Crystal	Case	Theory	Remark	⁶⁷Zn NQCC (C_Q) [MHz]
amorphous InGaZnO4 of low density (5.24 g/cm³)	Zn atom (bonded to 4 O; 3.81 Å from the defect) at an O vacancy (charge +2; the missing O was bonded to 1 In, 1 Ga and 1 Zn; nearest metals Zn at 2.2 Å, Ga at 3.0 Å, Zn at 3.4 Å, In at 3.4 Å and Zn at 3.4 Å)	LAK on r²SCAN geometries	such values missed their lab check; a learned potential made the glass; the structure isn't a minimum in HSE06; includes a lasting rearrangement of the glass; the sign means little, as η is near 1	-18.2